Simulation summary

Within optB86b-vdW, a bilayer of PtSSe (S-Pt-Se from the bottom) in AbC AbC stacking (stacking sequence read from the bottom up, capital letters denote anions) (remark: not checked against measurements) is found to have a potential step (top vacuum minus bottom vacuum) of 1112.8 mV, a frequency of the shearing vibration between rigid layers of 27.5 cm^-1 and a rigid-layer breathing mode frequency of 26.2 cm^-1.
the oxygen vacancy with 2 neighboring O replaced by 2 N near the interface between amorphous SiO2 and amorphous InGaZnO4 (model 2) (2.3 angstroms inside the InGaZnO4 (amorphous) from interface 1) was studied in HISS (remark: one site in one model; the defect moves or rebonds away from this site; an unsure charge correction; a lower structure may be missing; involves a charge at which two N have bonded as N2 or its anion; its depth differs with its charge; not checked against measurements), where its energy of the passivating reaction with atom exchange against N2 and O2 molecules (negative when exothermic), Fermi level mid-gap in amorphous InGaZnO4 equals 2.88 eV.
the previously adsorbate-free (110) face of rutile-structure GeO2 loaded with 5.6 HCl per square nanometer (lateral cell area of 1.07 nm²) was studied in HSE06//r2SCAN+rVV10 (remark: sensitive to the slab's thickness), where its highest occupied state of the slab's upper half relative to the vacuum level equals -7.67 eV and its LUMO level of the upper half of the slab relative to vacuum equals -4.84 eV.
zb-ZnO:Li,Y with Li on 4.17% and Y on 4.17% of cation sites (fully relaxed, single Zn44Li2Y2O48 SQS) was studied in PBEsol (remark: not checked against measurements), where its E − E_wz equals 25.7 meV per formula unit.
Within ωB97M-V//ωB97X-D3(BJ), gaseous BBr3(NHMe2) (name: tribromo(dimethylamine)boron) is found to have a cation relaxation energy (E_relaxed − E_neutral geometry) of -0.51 eV.
Bi on the Zn site in sphalerite (ZnS) was studied in r2SCAN with HSE06 band edges (remark: a further charge may be stable), where its most positive thermodynamically stable charge state equals 1 e and its q_min (lowest stable charge state) equals -1 e.
Within r2SCAN+rVV10, the band of the antisymmetric deformation of CH3 bonded to N (mixed with the umbrella of CH3 bonded to N; 17 modes per cell) at the reacting site after the step Hf(NMe2)4 → Hf(NMe2)3* + NMe2* on clean AlN(10-10) slab (lateral cell size 0.9 nm²) (remark: not checked against measurements; the product may have lower forms) is found to have an IR intensity per cell with the field normal to the surface of 22 km/mol.
a Si dangling bond (backed by one Ge, one O and one Si) with added F near the interface of SiO2 on Si0.5Ge0.5(001) strained to Si (0.7 Å from interface 2 on the Si0.5Ge0.5 side) was studied in r2SCAN (remark: one site in one model; the site was built around H, so may be tight; a lower structure may be missing; not checked against measurements), where its F binding energy at fixed charge state q = 0 (free-atom reference, positive = bound) equals 5.80 eV, its binding energy relative to an isolated F atom (positive if bound) with the Fermi level at the valence band maximum of Si0.5Ge0.5 equals 5.80 eV, its binding energy relative to an isolated F atom with the Fermi level at midgap of Si0.5Ge0.5 (positive = bound) equals 5.80 eV and its binding energy relative to an isolated F atom with the Fermi level at the conduction band minimum of Si0.5Ge0.5 (positive = bound) equals 5.80 eV.
Within r2SCAN+rVV10, a (001)-oriented ferroelectric BaTiO3 film (P4mm) sandwiched between short-circuited VN(001) electrodes (16 cation planes thick, ending in TiO2 below and BaO above, rock-salt VN strained to fit the film, abrupt single-domain model, polarized toward the top interface, planes counted from the interface that the polarization points away from) (remark: not checked against measurements) is found to have an out-of-plane polar cation–anion displacement in cation layer 1 of 0.17 Å, an out-of-plane polar cation–anion displacement in cation layer 2 of 0.13 Å, an out-of-plane polar cation–anion displacement in cation layer 3 of 0.15 Å, an out-of-plane polar cation–anion displacement in cation layer 4 of 0.14 Å, an out-of-plane polar cation–anion displacement in cation layer 5 of 0.15 Å and an out-of-plane polar cation–anion displacement in cation layer 6 of 0.13 Å.
F-43m AlSb containing 5.4×10²⁰ cm⁻³ of Si_Sb defects (3.12% of Sb sites) (neutral dopant repeated periodically, cell clamped at the dopant-free r2SCAN+rVV10 lattice, SO coupling ignored) was studied in LAK on r2SCAN geometries (remark: the same calculation in HSE06 missed its lab check), where its optical effective mass of the undoped host at the same hole concentration in the rigid-band approximation equals 0.421 m₀ and its unscreened intraband plasma energy ħω_p of the dopant-free host with the Fermi level rigidly shifted to the same hole density equals 1.32 eV.
H on the Sb site in GaSb (charge state -2, H relaxed off-center, resembling an interstitial–vacancy pair) was studied in PBEsol (partly with r2SCAN force constants) + T-matrix (remark: not checked against measurements; the defect's scattering is probably a little low; a charged defect's resonance can depend on the cell's size; from a small supercell, whose images affect the defect strongly; the host's gap nearly or wholly closes in this functional; rough, as an atom is too loosely held to be harmonic), where its frequency of the lowest phonon-scattering resonance, sharp or broad, determined from scattering phase shifts equals 0.53 THz.
The removal of one surface atom as GeO(g) on initially bare Si0.5Ge0.5(100), with buckled dimers (p(2×2)), after adsorbing 1.6 O per nm² (1.23 nm² cell) was studied in RPBE//r2SCAN+rVV10 (remark: not checked against measurements; a rebuilt layer, which a real surface needn't reach; an upper bound; one random arrangement of the alloy), where its energy of removal at the most favourable site found, using surface ligands where any are needed equals 3.45 eV.